Computed values

Formula  Space group  Functional  Energy spacing of the two uppermost valence bands [eV]
Cs2(C6HO4Cl2)2(C6H2O4Cl2)·6H2O  P-1  r2SCAN+rVV10  0.05
Sr3CaSn4O12  Pm  r2SCAN  0.01
BaCl2·2H2O  P21/c  r2SCAN  0.00
Ca2Al2Sn2O9  Pbcn  r2SCAN  0.00
HfSnGe2O7  C2  r2SCAN  1.68
ZnF6  P-1  r2SCAN+rVV10  1.25
LuMoO4Br  P-1  r2SCAN  0.48
Ba2Sc2O5  P4/mmm  r2SCAN  0.03
K2LiGaBi2  Ibam  r2SCAN+rVV10  0.07
Sr3Cu2Cd2As4  P-3m1  r2SCAN  0.00
Rb2TiI4Br2  C2/m  r2SCAN+rVV10  0.06
C15H18N2  P-1  r2SCAN+rVV10  0.09